DFT results

- pristine (110) facet of W, ordered monolayer of the phosphonic acid C18H39O3P (R-PO(OH)2 → RPO3* + H2, R = octadecyl), 4.04 molecules per nm², 2 per cell: optB88-vdW on rev-vdW-DF2 geometries (remark: not checked against measurements; noisy by about 0.05 eV) work function of the bare surface 5.08 eV
- bare Cu(111), ordered monolayer of the carboxylic acid C12H24O2 (R-COOH → RCOO* + ½ H2, R = undecyl), 3.64 molecules per nm², 1 per cell: optB88-vdW on rev-vdW-DF2 geometries (remark: not checked against measurements; noisy by about 0.05 eV) work function of the bare surface 5.08 eV
- pristine (110) facet of Mo, ordered monolayer of the phosphonic acid C6H7O3P (R-PO(OH)2 → RPO3H* + ½ H2, R = phenyl), 3.58 molecules per nm², 1 per cell: optB88-vdW on rev-vdW-DF2 geometries (remark: not checked against measurements; noisy by about 0.05 eV) work function of the bare surface 4.84 eV
- pristine (0001) facet of Ru, ordered monolayer of the alcohol C4H10O (R-OH → RO* + ½ H2, R = butyl), 3.97 molecules per nm², 1 per cell: optB88-vdW on rev-vdW-DF2 geometries (remark: not checked against measurements; noisy by about 0.05 eV) work function of the bare surface 5.32 eV